First-principles data

Within r2SCAN with HSE06 band edges, Vac_Se in Cu3PSe4 [Pmn21, No. 31] (Wyckoff site 4b, x = 0.24, y = 0.66, z = 0.62, growth conditions minimizing the defect formation energy) (remark: further charges may be stable) is found to have an energy of formation for net charge 0 with the electron chemical potential at the VBM of 1.23 eV.
Li on Mg's site in MgZn3S4 [P-43m] was studied in r2SCAN with HSE06 band edges, where its zero-phonon line energy E_ZPL for capture of an electron by the defect with charge 0 equals 2.99 eV, its Franck–Condon relaxation energy on electron trapping by the 0 charge state equals 0.56 eV, its mean energy of the phonons coupled to electron capture by a center of charge 0 equals 30 meV, its lower bound on the HR factor for electron capture at charge 0 equals 18.8, its classical nonradiative multiphonon (NMP) barrier for electron capture in charge state 0 equals 2.64 eV and its PL peak position for radiative electron capture by the 0 charge state equals 2.43 eV.
Within r2SCAN with HSE06 band edges, F_O in SrCaO2 [I41/amd, No. 141] (remark: further charges may be stable) is found to have a donor level (+1/0) above Ev of 5.00 eV and a donor level (+1/0) below Ec of 0.02 eV.
Within r2SCAN with HSE06 band edges, Vac_O in Mg3ZnO4 [Pm-3m, No. 221] (Wyckoff position 3d (0.5, 0, 0)) (remark: further charges may be stable) is found to have a number of unpaired electrons in the +2 charge state of 0.00, a number of unpaired electrons in the +1 charge state of 1 and a number of unpaired electrons in the 0 charge state of 0.00.